According to r²SCAN+rVV10, C21H13NOS2 [P-1, triclinic] has a CB effective mass m_e* at 16° from the a* direction of 2.6 mₑ and an electron mass 16° off the c-axis of 4.0 mₑ.

According to r²SCAN+U, PbFeCr2F8 [P-1, triclinic] has an electron effective mass at 11° from the b axis of 0.71 mₑ, a m_e* at 5° from a of 0.79 mₑ and an effective electron mass at 8° to the ab-plane normal of 1.4 mₑ.

According to DFT (r2SCAN), SrGeO3 [C2/c, monoclinic] has an electron mass 13° off the c-axis of 0.38 mₑ, an electron effective mass m_e* along the b direction of 0.46 mₑ and a CB effective mass m_e* at 13° from the a* direction of 0.47 mₑ.

At the r²SCAN+rVV10 level, Tl3La2AcTe6 [C2/m, monoclinic] shows a m_e* at 2° from a of 0.53 mₑ, an electron effective mass m_e* along the b direction of 0.60 mₑ and an effective electron mass at 2° to the ab-plane normal of 1.5 mₑ.

According to r²SCAN+U, Na3Ni2SnO6 [P-1, triclinic] has a [110]-direction electron mass of 1.4 mₑ, an electron effective mass along an axis tilted 28 degrees from [1−11] of 14 mₑ and an electron effective mass along an axis tilted 12 degrees from [1−1−1] of 37 mₑ.

At the r²SCAN+U level, LiCrP2O7 [P21, monoclinic] shows an electron effective mass m_e* along the b direction of 1.9 mₑ, an electron mass 19° off the c-axis of 2.0 mₑ and a CB effective mass m_e* at 19° from the a* direction of 4.4 mₑ.

According to r²SCAN+U, Y2MgVO6 [P21/c, monoclinic] has an electron mass 7° off the c-axis of 11 mₑ and a CB effective mass m_e* at 7° from the a* direction of 27 mₑ.

According to r²SCAN+U, Mg2MnO4 [P4122, tetragonal] has an in-plane (ab) electron effective mass of 4.4 mₑ and a conduction-band effective mass along c of 7.6 mₑ.

According to r²SCAN+U, NaUI6 [C2, monoclinic] has an electron effective mass along [100] of 4.4 mₑ, an effective mass of electrons along the ab-plane normal of 15 mₑ and an electron effective mass m_e* along the b direction of 15 mₑ.

According to r²SCAN+rVV10, Ba3GeI2 [Fddd, orthorhombic] has an electron effective mass m_e* along the b direction of 0.40 mₑ, an electron effective mass along [100] of 0.43 mₑ and a conduction-band effective mass along c of 0.48 mₑ.

According to DFT (r2SCAN), K3NaP2O7 [C2221, orthorhombic] has a conduction-band effective mass along c of 0.51 mₑ, an electron effective mass along [100] of 0.54 mₑ and an electron effective mass m_e* along the b direction of 0.54 mₑ.

According to DFT (r2SCAN), Ag2SeF6 [P42/mnm, tetragonal] has an in-plane (ab) electron effective mass of 1.2 mₑ.